Relaxed structures from a DFT study of interstitial O near the interface of amorphous HfO2 on amorphous In2O3

They can include metastable forms and reference structures, such as a clean host or a free molecule. Learned potentials proposed many of the starting structures, and made any amorphous part.

A periodic cell (Hf80In104O317, charge +1, net moment 1 μB), relaxed in HSE06:
501
Lattice="11 11 0 -11 11 0 0 0 26.2338" pbc="T T T"
O -0.127 9.509 0.021
O -0.116 20.493 0.037
Hf -3.271 8.121 0.243
Hf 7.733 8.101 0.243
O -1.472 7.17 0.292
O 5.787 9.434 0.304
O -5.207 9.459 0.307
O -1.466 18.143 0.276
O -0.003 4.542 0.448
Hf -5.41 5.506 0.359
O 0.014 15.552 0.431
Hf -5.366 16.477 0.37
In 1.811 5.661 0.521
O 3.916 6.407 0.506
O 3.893 17.452 0.54
In -1.17 11.243 0.623
In 9.832 11.224 0.626
O -9.941 11.849 0.579
O 1.056 11.87 0.562
In 1.813 16.684 0.585
O 7.748 11.828 0.729
O -3.26 11.87 0.746
O 2.719 3.671 0.995
O 2.741 14.671 1.002
O -8.251 9.718 1.108
O 2.705 9.739 1.074
In 4.148 8.307 1.255
In 0.778 2.882 1.417
In -6.776 8.311 1.382
In -5.264 11.349 1.407
In 5.753 11.333 1.407
In 0.788 13.902 1.426
O 6.629 7.035 1.617
O -4.451 7.124 1.641
O -7.202 12.294 1.614
O 3.81 12.278 1.616
O -2.336 9.337 1.698
O 8.674 9.315 1.695
O -1.081 1.949 1.904
In -0.247 8.34 1.902
O -1.069 12.954 1.907
In -0.243 19.326 1.912
O 1.538 7.251 1.988
In -3.034 13.823 2.05
In 7.976 13.872 2.05
O -5.398 15.593 2.15
O 5.61 15.612 2.131
O 1.538 18.238 2.076
In -8.874 11.17 2.462
In 2.126 11.169 2.452
O 6.151 13.027 2.61
O -4.867 13.012 2.654
In -6.787 14.082 2.713
In 4.233 14.075 2.707
O 1.085 4.815 2.946
O 1.068 15.757 2.914
O -2.66 4.735 3.009
O -2.648 15.668 3.007
O 0.25 10.159 3.11
O 0.243 21.165 3.102
O 4.222 7.631 3.249
O 1.386 1.977 3.3
In -3.518 9.199 3.348
O -5.336 10.216 3.263
O 5.711 10.236 3.28
O 1.394 12.958 3.297
In -4.384 5.903 3.438
O -6.78 7.604 3.365
In 7.533 9.214 3.376
In -4.333 16.886 3.428
In -0.789 5.332 3.638
In -0.786 16.308 3.624
In 2.418 6.465 3.678
O -0.902 7.431 3.741
O -0.896 18.413 3.741
In 2.387 17.464 3.799
In -0.695 1.438 3.929
In -0.671 12.418 3.924
O -2.709 12.964 4.109
O 8.286 13.048 4.101
O 3.526 4.551 4.2
O 3.535 15.522 4.184
O -3.776 7.56 4.475
O 7.262 7.554 4.463
O -8.3 10.592 4.519
O 2.724 10.576 4.495
In -4.63 11.948 4.571
In 6.411 11.997 4.554
O -6.64 13.034 4.645
O -0.538 3.433 4.718
In 1.6 3.632 4.684
O 4.427 13.035 4.653
In 1.616 14.617 4.673
In 4.289 9.084 4.76
O -0.524 14.397 4.754
In -6.755 9.085 4.858
O 7.965 10.473 4.946
O -3.09 10.394 4.977
In 0.872 9.615 5.085
In 0.845 20.61 5.066
O 2.285 8.008 5.21
O 2.28 19.051 5.313
O -4.497 5.013 5.416
O -4.495 15.985 5.384
In -2.618 14.54 5.528
In -2.599 3.596 5.565
In -1.989 7.532 5.598
O 1.315 16.587 5.588
In -1.952 18.491 5.63
O -0.266 0.489 5.704
O 1.317 5.558 5.663
O -0.284 11.45 5.696
O -1.699 16.462 5.684
O -1.656 5.517 5.781
In -6.118 14.712 5.79
In 4.854 14.763 5.814
O 5.126 10.679 6.149
In -7.771 11.914 6.135
In 3.258 11.909 6.109
O -5.88 10.747 6.157
O -4.272 13.387 6.203
O 6.771 13.399 6.223
O 1.851 13.565 6.442
O 1.848 2.631 6.496
O 4.742 7.846 6.466
O -0.573 8.878 6.499
O -0.587 19.894 6.468
O -6.286 7.976 6.621
In -1.991 10.548 6.674
In 9.028 10.525 6.681
In 2.834 6.612 6.777
In 2.657 17.71 7.003
In 6.15 6.324 7.083
In -4.91 6.38 7.111
In -0.188 15.922 7.052
In -0.149 5.064 7.171
O 4.309 5.166 7.22
O -3.287 7.812 7.199
O 7.684 7.84 7.166
O 4.261 16.267 7.213
O -1.289 3.176 7.421
O 4.272 13.392 7.423
O -1.327 14.088 7.427
In 0.351 1.589 7.53
O 1.923 10.944 7.499
In 0.369 12.536 7.53
O -6.76 13.364 7.452
O -9.087 10.931 7.573
In 5.697 9.31 7.824
In 6.037 12.341 7.81
In -4.981 12.359 7.833
In -5.267 9.356 7.899
O 7.431 10.729 8.072
O -3.586 10.757 8.082
O 2.16 8.109 8.246
O 1.633 15.994 8.159
O 1.747 5.276 8.261
O -0.869 11.055 8.403
O 10.158 11.095 8.399
O -0.874 17.421 8.35
In 2.979 3.622 8.519
O -0.604 6.727 8.496
O -3.623 5.168 8.615
In 0.151 9.114 8.626
In 2.969 14.527 8.558
O -3.682 16.136 8.597
O 1.707 18.666 8.56
In 0.396 20.242 8.589
O 3.171 8.791 8.696
O 4.738 10.98 8.917
O -6.285 10.957 8.962
In -2.698 7.152 9.126
O 5.98 7.65 9.053
O -4.995 7.663 9.102
In -2.688 18.157 9.084
In -2.316 3.408 9.32
In -2.274 14.488 9.341
O 1.534 2.177 9.361
O 1.54 13.077 9.373
In 2.637 11.176 9.513
O 6.659 13.378 9.532
In -8.322 11.337 9.558
O -4.379 13.384 9.558
In 0.747 17.024 9.743
O -1.407 19.853 9.701
O -0.498 4.229 9.843
O -1.566 8.886 9.786
In 0.755 5.857 9.967
In -2.396 10.831 10.048
In 8.642 10.759 9.999
O -0.492 15.286 9.95
In -4.966 15.478 10.138
In 6.057 15.481 10.135
O 4.04 4.186 10.179
O 4.08 15.112 10.177
O 1.265 9.83 10.339
O -9.583 9.944 10.386
O -1.684 1.766 10.623
O -1.708 12.795 10.621
In 5.595 11.779 10.744
O -4.364 10.005 10.842
O 6.651 9.971 10.812
In -5.394 11.833 10.786
In 0.33 2.791 11.114
In 5.642 7.98 11.103
In 0.401 13.855 11.109
O -3.075 7.243 11.212
O 3.49 7.411 11.218
In -5.332 7.961 11.156
O -3.069 18.297 11.162
O -3.16 4.226 11.275
O 3.617 11.903 11.26
O -7.355 12.072 11.275
O -3.187 15.257 11.29
O 3.573 18.4 11.256
O 0.457 18.155 11.446
O 0.417 7.154 11.489
O 1.67 15.771 11.518
O 1.643 4.742 11.598
O -5.268 5.854 11.707
O 5.72 5.904 11.68
In -1.311 19.258 11.823
In 1.994 19.585 11.841
In -1.365 8.259 11.894
In 1.934 8.604 11.9
In 3.656 16.382 11.945
In 3.661 5.418 11.968
O -2.052 10.268 12.136
O 8.964 10.258 12.086
O 6.66 12.198 12.429
In -2.717 13.591 12.42
In 8.246 13.551 12.409
O -4.309 12.233 12.459
In -3.342 5.802 12.748
In -3.346 16.872 12.711
O 1.097 1.722 12.78
O -0.792 3.663 12.82
O 1.122 12.741 12.771
O -0.778 14.675 12.84
In 3.184 13.078 12.903
In -7.855 13.148 12.959
In 0.231 16.508 12.973
In 0.2 5.485 13.071
O 5.769 8.652 13.132
In 7.063 10.259 13.138
O -6.595 14.716 13.119
O 4.392 14.68 13.118
O -5.206 8.655 13.165
In -3.955 10.292 13.16
O 0.158 9.018 13.33
O 0.173 20.025 13.309
O -1.522 6.742 13.447
O -1.511 17.765 13.399
O -7.907 9.072 13.529
O 3.082 9.087 13.539
In 10.155 10.773 13.705
In -0.859 10.772 13.751
O -1.742 12.605 14.017
O 9.247 12.593 14.001
O 7.167 14.453 14.144
O 3.967 6.106 14.158
O -3.823 14.45 14.17
O 3.986 17.079 14.174
O 1.465 4.089 14.319
O 1.468 15.113 14.299
Hf 0.158 13.665 14.543
Hf 0.141 2.642 14.558
O -4.278 5.975 14.582
O -7.328 11.989 14.58
O 3.687 11.98 14.573
O -4.282 16.985 14.556
Hf -6.509 8.101 14.717
Hf 4.494 8.112 14.711
O -2.221 9.322 14.698
O 8.766 9.343 14.658
O 0.801 17.524 14.743
O 0.801 6.513 14.797
In -8.774 10.445 14.772
In 2.231 10.458 14.799
Hf -5.603 15.311 14.803
Hf 5.367 15.315 14.801
O 0.495 0.553 15.128
O -4.112 11.33 15.13
O 6.882 11.339 15.112
O 0.502 11.562 15.133
Hf -0.545 7.987 15.212
Hf -0.542 18.987 15.158
Hf 2.441 5.526 15.547
Hf 2.42 16.529 15.532
O -1.338 3.61 15.64
Hf -3.061 13.213 15.619
Hf 7.924 13.214 15.605
O 1.182 8.905 15.743
O -1.326 14.605 15.658
O 1.176 19.901 15.734
O -4.827 8.408 15.801
O 6.191 8.42 15.773
O 3.582 3.861 15.92
O 3.574 14.869 15.926
O -7.161 9.771 16.059
O 3.845 9.767 16.067
Hf -6.086 11.621 16.199
Hf 4.918 11.627 16.195
O -1.794 6.51 16.285
O 3.341 7.226 16.331
O -5.106 13.598 16.262
O 5.887 13.602 16.25
O -1.796 17.512 16.258
O 3.325 18.23 16.323
Hf -3.875 6.82 16.45
Hf -3.864 17.825 16.433
Hf -2.95 10.056 16.516
Hf 8.049 10.06 16.49
O 0.906 2.45 16.579
O -1.856 11.796 16.567
O 9.135 11.806 16.555
O 0.918 13.456 16.577
O -5.317 5.346 16.704
O -5.305 16.348 16.689
O -0.995 9.306 16.925
O -1.003 20.311 16.896
Hf -1.623 4.712 17.28
Hf -1.615 15.72 17.278
Hf 0.087 0.8 17.406
O 1.759 5.07 17.389
Hf 2.27 8.566 17.383
Hf 0.099 11.812 17.41
O 1.745 16.079 17.383
Hf 2.259 19.568 17.378
O -2.984 3.219 17.467
O -4.763 10.715 17.481
O 6.244 10.719 17.469
O -2.975 14.223 17.479
Hf 2.567 3.134 17.647
O -7.355 12.167 17.625
O 3.643 12.17 17.617
Hf 2.565 14.148 17.645
O 7.781 8.366 17.75
O -3.22 8.361 17.764
O -9.524 10.434 17.918
O 1.484 10.437 17.918
Hf -4.769 14.985 18
Hf 6.226 14.983 18.005
O 0.665 7.495 18.107
O 0.659 18.502 18.118
O -3.37 5.601 18.248
O -3.369 16.611 18.236
O -6.606 14.438 18.561
O 4.394 14.429 18.567
O -0.391 4.452 18.769
Hf -1.071 8.61 18.848
O -2.527 10.367 18.821
O 8.478 10.371 18.811
O -0.393 15.458 18.778
Hf -1.082 19.619 18.826
O 1.493 1.701 18.946
O 1.494 12.707 18.948
O -0.926 1.565 19.034
O -0.924 12.567 19.041
Hf -4.44 9.672 19.137
Hf 6.564 9.681 19.127
O -7.826 9.07 19.188
O 3.183 9.079 19.187
Hf 1.203 5.835 19.351
O -5.178 7.846 19.395
O 5.826 7.856 19.384
Hf -8.086 11.168 19.387
Hf 2.919 11.178 19.382
Hf 1.202 16.84 19.36
O 2.131 3.907 19.64
O 3.124 6.311 19.567
O 2.129 14.913 19.643
O 3.128 17.302 19.579
O -1.984 7.202 19.916
O -6.036 10.726 19.928
O 4.972 10.744 19.914
O -1.972 18.205 19.905
Hf 0.236 2.939 20.132
Hf 0.235 13.944 20.138
O -4.872 15.459 20.08
O 6.119 15.463 20.087
Hf -3.875 6.394 20.227
Hf -3.866 17.398 20.212
O -0.513 9.914 20.266
O -0.513 20.906 20.259
Hf -2.052 11.587 20.436
Hf 8.951 11.583 20.436
Hf -6.991 7.695 20.514
Hf 4.014 7.696 20.504
Hf -6.909 14.66 20.531
Hf 4.087 14.666 20.535
O 0.453 7.444 20.607
O -3.789 12.79 20.619
O 7.216 12.793 20.621
O 0.472 18.432 20.63
O -7.339 12.698 20.799
O 3.656 12.703 20.807
O -3.808 10.232 21.067
O 7.196 10.235 21.061
O 0.274 4.909 21.168
O -9.08 10.752 21.22
O 1.918 10.756 21.218
O 0.275 15.91 21.181
O -1.395 2.455 21.346
O -2.58 5.126 21.295
O -1.401 13.462 21.348
O -2.58 16.13 21.285
O -5.54 6.662 21.51
O 5.465 6.659 21.485
Hf 5.64 11.769 21.548
Hf -5.364 11.768 21.551
Hf 0.834 9.1 21.733
Hf 0.837 20.094 21.74
Hf -1.108 6.527 21.84
Hf -3.568 14.493 21.842
Hf -1.106 17.525 21.843
Hf 7.434 14.489 21.852
O 1.1 2.472 21.994
O 3.197 4.708 21.981
O -3.206 7.567 22.032
O 2.759 8.091 22.027
O 1.096 13.474 22
O 3.198 15.713 21.99
O -3.205 18.571 22.021
O 2.764 19.084 22.045
O -5.628 13.845 22.149
O 5.374 13.845 22.153
O -1.672 11.109 22.388
O 9.331 11.105 22.386
O -0.998 8.507 22.647
O -0.993 19.505 22.645
O -6.738 10.931 22.747
O 4.264 10.924 22.738
Hf -8.51 12.075 22.819
Hf 2.494 12.08 22.811
Hf -2.956 9.549 22.899
Hf 8.05 9.543 22.898
Hf 1.323 4.445 22.997
Hf 1.322 15.447 23.015
O 0.692 6.469 23.14
O -4.557 4.793 23.196
O -4.563 15.795 23.186
O 0.688 17.467 23.17
Hf -0.756 1.772 23.284
Hf -0.763 12.781 23.285
Hf -4.564 6.817 23.385
Hf 6.426 6.821 23.366
O -4.216 11.317 23.529
O 6.786 11.315 23.527
O -2.788 13.767 23.512
O 8.221 13.764 23.518
O -4.852 8.846 23.643
O 6.147 8.849 23.63
Hf -6.573 15.403 23.633
Hf 4.427 15.401 23.638
O 1.133 9.038 23.826
O -10.162 11.592 23.829
O 0.838 11.599 23.835
O -7.989 13.82 23.825
O 3.013 13.821 23.828
O 1.135 20.03 23.838
O -1.71 6.243 23.93
O 4.51 6.454 23.917
O -1.714 17.242 23.919
O -0.221 3.637 24.008
Hf 2.589 7.316 23.988
O -0.232 14.64 24.011
O 4.529 17.446 23.966
Hf 2.597 18.31 24.011
O 2.488 5.22 24.5
Hf 5.024 10.307 24.545
O 2.497 16.219 24.506
Hf -5.978 10.305 24.555
Hf -0.538 7.864 24.696
Hf -0.53 18.855 24.696
O -2.429 8.993 24.81
O 8.582 8.985 24.806
O -7.504 8.93 24.925
O 3.491 8.922 24.939
O -7.843 11.454 24.881
O 3.166 11.458 24.864
O -1.634 12.115 25.02
O 9.382 12.108 25.02
Hf 7.458 12.748 25.112
Hf -3.555 12.767 25.106
In -1.556 4.699 25.331
In -1.557 15.72 25.345
O -4.12 6.567 25.409
O -4.137 17.575 25.381
Hf -9.233 10.135 25.54
Hf 1.741 10.172 25.511
O -5.993 14.888 25.515
O 5.006 14.897 25.525
O 1.244 7.308 25.575
O -5.495 12.119 25.605
O 5.509 12.11 25.605
O 1.261 18.322 25.607
In 3.586 13.249 25.894
In -7.419 13.253 25.888
O -3.105 3.562 26.199
O -3.127 14.588 26.199

A periodic cell (Hf80In104O317), relaxed in HSE06:
501
Lattice="11 11 0 -11 11 0 0 0 26.2338" pbc="T T T"
O -0.12 9.491 0.037
O -0.119 20.494 0.032
Hf -3.262 8.117 0.248
Hf 7.721 8.112 0.237
Hf -5.466 5.54 0.326
O -1.474 7.164 0.293
O 5.785 9.448 0.298
O -5.207 9.476 0.292
O -1.48 18.157 0.29
O 0.006 4.544 0.404
O -0.01 15.527 0.405
Hf -5.408 16.498 0.361
O 3.892 6.448 0.509
O 3.836 17.48 0.535
In 1.807 5.674 0.556
In -1.172 11.229 0.636
In 9.84 11.237 0.62
O 1.043 11.845 0.585
O -9.941 11.852 0.57
In 1.765 16.683 0.621
O 7.745 11.829 0.722
O -3.262 11.863 0.744
O 2.723 3.673 0.993
O 2.711 14.674 0.996
O -8.257 9.709 1.109
O 2.734 9.706 1.1
In 0.773 2.905 1.431
In -6.751 8.327 1.383
In 4.214 8.304 1.36
In -5.264 11.359 1.405
In 5.734 11.35 1.396
In 0.762 13.891 1.435
O 6.557 7.094 1.62
O -4.509 7.15 1.613
O -7.208 12.289 1.611
O 3.784 12.286 1.604
O 8.653 9.327 1.689
O -2.34 9.351 1.691
O -1.085 1.959 1.899
In -0.244 8.328 1.933
O -1.088 12.945 1.931
In -0.286 19.343 1.918
In 7.962 13.856 2.022
O 1.53 7.212 2.056
In -3.043 13.851 2.054
O -5.436 15.62 2.141
O 5.565 15.651 2.1
O 1.475 18.238 2.095
In -8.881 11.166 2.459
In 2.109 11.154 2.463
O -4.875 13.034 2.634
O 6.13 13.048 2.584
In -6.796 14.077 2.714
In 4.209 14.112 2.66
O 1.02 4.737 2.908
O 0.994 15.751 2.884
O -2.708 4.714 2.977
O -2.722 15.703 3.041
O 0.26 10.128 3.144
O 0.218 21.179 3.097
O 1.367 1.955 3.295
O 4.249 7.587 3.336
O -5.339 10.237 3.261
O 5.68 10.245 3.257
O 1.372 12.957 3.316
In -4.406 5.927 3.411
O -6.812 7.62 3.362
In 7.497 9.221 3.36
In -3.493 9.258 3.365
In -4.441 16.929 3.449
In -0.831 5.311 3.61
In -0.841 16.345 3.622
O -1.009 7.393 3.685
O -0.972 18.443 3.738
In 2.389 6.431 3.764
In 2.363 17.491 3.799
In -0.705 1.424 3.924
In -0.7 12.449 3.965
O -2.736 13.018 4.113
O 8.265 13.015 4.08
O 3.487 4.524 4.182
O 3.481 15.559 4.154
O -3.847 7.606 4.445
O 7.186 7.587 4.473
O -8.31 10.585 4.515
O 2.738 10.586 4.491
In 6.388 11.988 4.544
In -4.644 11.989 4.581
O 4.425 13.11 4.585
In 1.568 3.612 4.679
O -6.624 13.041 4.658
In 1.57 14.653 4.654
O -0.57 3.408 4.76
In 4.236 9.065 4.846
O -0.564 14.441 4.779
In -6.761 9.089 4.856
O 7.941 10.455 4.947
O -3.098 10.469 4.982
In 0.86 9.592 5.143
In 0.81 20.617 5.065
O 2.281 7.978 5.237
O 2.243 19.07 5.305
O -4.565 5.061 5.393
O -4.583 16.037 5.419
In -2.66 3.562 5.535
In -2.695 14.606 5.514
O 1.252 5.575 5.585
In -2.08 7.498 5.592
O 1.268 16.621 5.562
In -2.035 18.531 5.633
O -0.288 0.474 5.704
O -1.77 5.477 5.674
O -0.28 11.494 5.732
O -1.761 16.505 5.68
In -6.198 14.754 5.82
In 4.822 14.81 5.778
In 3.291 12.011 5.978
O 5.13 10.786 6.146
In -7.776 11.89 6.138
O -5.89 10.735 6.177
O -4.296 13.422 6.227
O 6.719 13.416 6.202
O 1.837 2.51 6.409
O -0.714 8.835 6.412
O 1.823 13.589 6.422
O -0.627 19.893 6.465
O -6.361 7.977 6.636
O 4.673 7.981 6.619
In -1.972 10.529 6.691
In 9.008 10.541 6.679
In -0.256 4.976 7.038
In 2.605 6.709 6.982
In -0.231 15.979 7.02
In 2.617 17.76 6.996
In -4.985 6.377 7.139
In 6.023 6.375 7.148
O 4.181 5.248 7.218
O -3.409 7.84 7.178
O 7.614 7.872 7.184
O 1.762 9.836 7.186
O 4.181 16.267 7.206
O -1.352 3.119 7.445
O 4.247 13.43 7.395
O -1.355 14.144 7.44
In 0.344 1.586 7.535
In 0.283 12.656 7.535
O -6.771 13.376 7.458
O -9.1 10.898 7.617
O 2.07 11.18 7.561
In 5.993 12.372 7.82
In -5.264 9.363 7.885
In 5.728 9.362 7.88
In -4.979 12.382 7.861
O 1.534 4.904 8.135
O -3.569 10.778 8.094
O 7.41 10.774 8.066
O 1.578 16.029 8.135
O -0.894 6.474 8.37
O -0.798 11.065 8.397
O 10.139 11.102 8.399
O -0.914 17.433 8.353
In 2.97 14.611 8.514
In 2.98 3.584 8.567
O -3.73 5.145 8.611
O 1.711 7.515 8.644
In 0.303 9.037 8.604
O -3.713 16.161 8.604
O 1.679 18.691 8.573
In 0.395 20.284 8.598
O -6.286 10.982 8.994
O 4.705 10.976 8.982
In -2.745 7.14 9.089
O -5.05 7.68 9.106
O 5.948 7.669 9.099
In -2.72 18.177 9.082
In -2.316 3.465 9.348
O 1.509 2.142 9.375
O 1.545 13.14 9.361
In -2.28 14.52 9.357
In -8.327 11.336 9.606
O -4.387 13.397 9.589
O 6.628 13.368 9.562
O -1.481 8.854 9.713
In 2.685 11.339 9.685
In 0.716 17.053 9.735
O -1.414 19.86 9.694
In 0.742 5.95 9.76
O -0.583 4.324 10.027
In -2.332 10.819 10.007
In 8.64 10.779 9.995
O -0.5 15.319 9.975
O 4.059 4.211 10.172
O 4.038 15.167 10.166
In -4.952 15.486 10.166
In 6.024 15.46 10.167
O 1.416 9.887 10.34
O -9.612 9.966 10.443
O -1.689 1.78 10.638
O -1.685 12.81 10.606
O 6.711 9.975 10.794
In -5.413 11.849 10.832
In 5.662 11.778 10.809
O -4.357 10.021 10.854
In 0.338 2.843 11.094
In 0.407 13.893 11.119
O -3.087 7.283 11.184
In -5.337 7.992 11.152
In 5.683 7.989 11.157
O -3.063 18.301 11.17
O -3.201 4.227 11.314
O -7.431 7.429 11.26
O 3.581 7.415 11.292
O 3.707 12.045 11.347
O -7.384 12.142 11.327
O -3.16 15.257 11.298
O 0.434 7.134 11.443
O 1.668 4.731 11.53
O 1.668 15.787 11.537
O 0.462 18.168 11.451
O -5.279 5.884 11.704
O 5.751 5.891 11.718
In -1.333 8.25 11.828
In 1.974 8.566 11.844
In -1.303 19.263 11.814
In 1.999 19.592 11.874
In 3.671 5.407 11.958
In 3.651 16.418 11.952
O -2.003 10.266 12.084
O 9.038 10.268 12.073
In -2.698 13.579 12.415
In 8.275 13.57 12.441
O -4.279 12.224 12.477
O 6.747 12.155 12.486
O 0.97 1.585 12.731
In -3.357 5.848 12.73
In -3.314 16.865 12.719
O 1.125 12.745 12.76
O -0.764 3.662 12.879
In 0.212 5.49 12.939
O -0.771 14.688 12.857
In -7.945 13.219 13.036
In 3.163 13.159 12.995
In 0.237 16.523 12.984
In -3.908 10.275 13.138
O -6.562 14.703 13.113
O 4.428 14.718 13.119
O -5.19 8.658 13.17
O 5.814 8.694 13.169
In 7.202 10.241 13.235
O 0.172 8.993 13.302
In 10.497 11.001 13.32
O 0.202 20.066 13.304
O -1.519 6.752 13.406
O -1.493 17.787 13.393
O 3.086 9.078 13.522
O -7.887 9.086 13.555
In -0.83 10.759 13.721
O -1.719 12.591 14.011
O 9.273 12.56 14.016
O 1.607 3.921 14.225
O 3.989 6.083 14.16
O -3.793 14.448 14.171
O 7.181 14.462 14.172
O 3.979 17.102 14.173
O 1.498 15.098 14.295
Hf 0.165 13.661 14.541
Hf 0.127 2.654 14.609
O -4.288 5.995 14.576
O -7.34 12.014 14.601
O 3.671 11.989 14.608
O -4.247 16.985 14.558
O 0.776 6.393 14.748
Hf -6.482 8.112 14.721
Hf 4.494 8.096 14.695
O -2.218 9.329 14.654
O 8.723 9.285 14.693
O 0.803 17.542 14.738
In -8.741 10.443 14.836
In 2.23 10.432 14.782
Hf -5.577 15.31 14.792
Hf 5.386 15.328 14.811
O 0.517 0.559 15.124
Hf -0.547 7.942 15.149
O -4.097 11.329 15.128
O 0.515 11.549 15.124
Hf -0.546 19.062 15.133
O 6.897 11.352 15.154
Hf 2.45 5.484 15.518
Hf 2.421 16.549 15.528
Hf -3.042 13.204 15.618
Hf 7.931 13.203 15.612
O -1.323 3.622 15.661
O 1.175 8.844 15.707
O -1.304 14.601 15.658
O -4.779 8.425 15.798
O 6.129 8.384 15.825
O 1.205 19.886 15.75
O 3.614 3.852 15.931
O 3.583 14.884 15.926
O -7.109 9.77 16.067
O 3.825 9.754 16.069
Hf -6.059 11.629 16.195
Hf 4.922 11.614 16.206
O -1.799 6.493 16.267
O 3.312 7.194 16.305
O -5.081 13.597 16.261
O 5.89 13.598 16.266
O -1.759 17.531 16.263
O 3.353 18.229 16.339
Hf -3.844 17.834 16.424
Hf -3.863 6.816 16.453
Hf -2.945 10.035 16.494
Hf 8.093 10.084 16.49
O 0.901 2.449 16.608
O -1.84 11.776 16.562
O 9.146 11.837 16.59
O 0.936 13.452 16.568
O -5.303 5.348 16.711
O -5.28 16.347 16.682
O -1.012 9.24 16.882
O -0.948 20.387 16.913
Hf -1.619 4.714 17.3
Hf -1.595 15.735 17.269
Hf 0.097 0.767 17.4
O 1.764 5.053 17.369
Hf 2.266 8.548 17.36
Hf 0.11 11.817 17.402
O 1.748 16.081 17.381
Hf 2.269 19.541 17.405
O -2.975 3.218 17.476
O -4.741 10.716 17.481
O 6.248 10.703 17.475
O -2.954 14.229 17.471
Hf 2.585 3.121 17.649
O -7.328 12.169 17.628
O 3.657 12.161 17.633
Hf 2.575 14.153 17.638
O 7.83 8.375 17.739
O -3.221 8.349 17.779
O -9.469 10.429 17.9
O 1.474 10.422 17.891
Hf -4.75 14.987 17.992
Hf 6.234 14.977 18.008
O 0.67 7.48 18.117
O 0.661 18.502 18.14
O -3.351 16.615 18.233
O -3.361 5.598 18.257
O -6.586 14.44 18.561
O 4.399 14.43 18.564
O -0.38 4.446 18.78
Hf -1.075 8.598 18.826
O -2.507 10.354 18.811
O 8.483 10.371 18.823
O -0.385 15.451 18.775
Hf -1.084 19.619 18.819
O 1.501 12.696 18.94
O -0.9 1.542 19.042
O 1.514 1.683 18.953
O -0.915 12.558 19.037
Hf -4.426 9.666 19.132
Hf 6.575 9.665 19.12
O -7.813 9.058 19.209
O 3.173 9.059 19.171
Hf 1.217 5.826 19.353
O -5.172 7.843 19.416
O 5.842 7.835 19.368
Hf -8.065 11.16 19.385
Hf 2.921 11.158 19.374
Hf 1.205 16.832 19.369
O 2.146 3.897 19.634
O 3.141 6.296 19.572
O 2.136 14.904 19.638
O 3.13 17.302 19.575
O -1.965 7.188 19.913
O -6.018 10.726 19.922
O 4.969 10.7 19.926
O -1.959 18.199 19.909
Hf 0.254 2.923 20.129
Hf 0.243 13.933 20.134
O -4.852 15.454 20.081
O 6.128 15.452 20.09
Hf -3.865 6.389 20.232
Hf -3.854 17.389 20.215
O -0.503 9.892 20.257
O -0.498 20.887 20.256
Hf -2.038 11.571 20.431
Hf 8.958 11.579 20.434
Hf -6.983 7.679 20.531
Hf 4.025 7.694 20.498
Hf 4.095 14.645 20.533
Hf -6.893 14.654 20.529
O 0.477 7.42 20.625
O -3.774 12.78 20.618
O 7.218 12.78 20.615
O 0.492 18.415 20.653
O -7.325 12.693 20.8
O 3.67 12.682 20.791
O -3.792 10.223 21.06
O 7.199 10.221 21.06
O 0.292 4.897 21.174
O -9.064 10.736 21.222
O 1.925 10.74 21.213
O 0.284 15.898 21.177
O -1.388 2.449 21.339
O -2.572 5.116 21.295
O -1.392 13.448 21.347
O -2.566 16.12 21.289
O -5.534 6.64 21.523
O 5.475 6.661 21.488
Hf 5.644 11.748 21.546
Hf -5.352 11.761 21.549
Hf 0.841 9.084 21.732
Hf 0.848 20.082 21.748
Hf -1.095 6.513 21.841
Hf -3.553 14.482 21.84
Hf 7.439 14.477 21.845
Hf -1.097 17.52 21.848
O 1.111 2.458 21.99
O 3.209 4.699 21.979
O -3.201 7.56 22.023
O 2.772 8.074 22.03
O 1.108 13.459 21.99
O 3.209 15.7 21.982
O -3.196 18.564 22.02
O -5.613 13.837 22.148
O 5.378 13.83 22.15
O 2.776 19.062 22.067
O -1.663 11.094 22.383
O 9.338 11.093 22.379
O -0.991 8.494 22.647
O -6.727 10.923 22.743
O 4.264 10.921 22.743
O -0.986 19.499 22.651
Hf -8.5 12.063 22.815
Hf 2.491 12.06 22.814
Hf -2.951 9.537 22.897
Hf 8.052 9.536 22.894
Hf 1.333 4.433 23.002
Hf 1.329 15.437 23.009
O -4.547 4.775 23.2
O 0.686 6.453 23.165
O -4.552 15.786 23.184
O 0.681 17.447 23.181
Hf -0.75 1.759 23.276
Hf -0.756 12.761 23.286
Hf -4.542 6.8 23.39
Hf 6.444 6.809 23.372
O -4.205 11.303 23.527
O 6.789 11.301 23.516
O 8.226 13.744 23.503
O -2.779 13.762 23.517
O -4.847 8.831 23.637
O 6.152 8.836 23.635
Hf -6.564 15.395 23.63
Hf 4.434 15.387 23.632
O 1.136 9.023 23.83
O -10.155 11.576 23.82
O 0.837 11.584 23.829
O -7.985 13.814 23.822
O 3.017 13.805 23.821
O 1.139 20.011 23.849
O -1.724 6.238 23.923
O 4.529 6.441 23.934
O -1.729 17.239 23.922
O -0.222 3.624 23.99
Hf 2.6 7.304 23.998
O -0.226 14.625 23.994
O 4.555 17.426 24.007
Hf 2.603 18.293 24.035
O 2.501 5.214 24.495
Hf 5.022 10.294 24.55
O 2.507 16.205 24.489
Hf -5.972 10.296 24.555
Hf -0.533 7.851 24.701
Hf -0.534 18.849 24.705
O -2.424 8.982 24.808
O 8.577 8.98 24.804
O -7.5 8.924 24.929
O 3.495 8.92 24.918
O -7.838 11.447 24.877
O 3.153 11.441 24.877
O -1.625 12.1 25.023
O 9.385 12.09 25.007
Hf 7.459 12.734 25.099
Hf -3.549 12.752 25.11
In -1.56 4.685 25.311
In -1.57 15.689 25.311
O -4.11 6.559 25.412
O -4.13 17.562 25.395
Hf -9.233 10.134 25.542
Hf 1.759 10.126 25.537
O -5.999 14.894 25.519
O 4.986 14.893 25.529
O 1.259 7.319 25.594
O -5.496 12.124 25.594
O 5.503 12.112 25.589
O 1.248 18.299 25.612
In 3.568 13.244 25.886
In -7.426 13.251 25.888
O -3.095 3.537 26.169
O -3.121 14.568 26.198
